## hydrogen-terminated silicon (100)-(2×1) with one hydrogen atom at each end of every dimer, gain peak (mostly the C-H stretch of CH2 bonded to C and N) in the infrared difference spectrum (after less before, reacting groups only, field normal to the surface, 20 cm-1 line width) of the step Si-H* + Hf(NEtMe)4 → Si-Hf(NEtMe)3* + HNEtMe, 1.2 nm² cell
r2SCAN+rVV10 results
remark: the product may have lower forms
harmonic wavenumber: 2949 cm-1

## α-cristobalite SiO2(101) with 4.9 single silanols per nm², band of the bend of OH bonded to Si (2 modes per cell) at the reacting site after the step O-MoCl4* + H2O → O-MoCl3(OH)* + HCl (earlier: MoCl5 binds at O-H and loses Cl as HCl), 1.6 nm² cell
rev-vdW-DF2 results
remark: such values missed their lab check in r2SCAN+rVV10; the product may have lower forms
harmonic wavenumber (intensity-weighted mean): 982 cm-1